First-principles data

We ran DFT-LDA on layered hexagonal (held flat) AlN with Mg on 8.33% of the cation sites and Zr on 8.33% of the cation sites (clamped to the wurtzite phase's (0001) plane at -3% biaxial strain, one quasi-random Al40Mg4Zr4N48 cell) (remark: not checked against measurements) and found that its energy referenced to the wurtzite film is 533.3 meV per formula unit.

When Be-doped layered hexagonal ZnO (8.33% of cation sites, layers held flat) (epitaxial constraint: wurtzite-phase (0001), biaxial strain 0%, single quasirandom configuration, Zn44Be4O48) is calculated with r2SCAN meta-GGA (remark: not checked against measurements), the energy referenced to the wurtzite film is 239.6 meV per formula unit.

We ran HSE06 on r²SCAN+rVV10 geometries on AlN with dual cation substitution by Ca (16.7%) and Zr (16.7%) in the layered-hexagonal (h-BN-type) phase, layers held planar (epitaxial constraint: wurtzite-phase (0001), biaxial strain -2%, single quasirandom configuration, Al32Ca8Zr8N48) (remark: not checked against measurements) and found that its energy referenced to the wurtzite film is 422.5 meV per formula unit.

When Y-doped layered hexagonal AlN (8.33% of cation sites, layers held flat) (epitaxial constraint: wurtzite-phase (0001), biaxial strain 0%, single quasirandom configuration, Al44Y4N48) is calculated with r2SCAN meta-GGA (remark: not checked against measurements), the energy referenced to the wurtzite film is 412.1 meV per formula unit.

We ran DFT (PBEsol) on AlN with dual cation substitution by Zn (16.7%) and Ti (16.7%) in the layered-hexagonal (h-BN-type) phase, layers held planar (epitaxial constraint: wurtzite-phase (0001), biaxial strain +1%, single quasirandom configuration, Al32Zn8Ti8N48) (remark: not checked against measurements) and found that its energy referenced to the wurtzite film is 228.3 meV per formula unit.

We ran r2SCAN meta-GGA on AlN with dual cation substitution by Zn (8.33%) and Hf (8.33%) in the layered-hexagonal (h-BN-type) phase, layers held planar (epitaxial constraint: wurtzite-phase (0001), biaxial strain +2%, single quasirandom configuration, Al40Zn4Hf4N48) (remark: not checked against measurements) and found that its energy referenced to the wurtzite film is 235.3 meV per formula unit.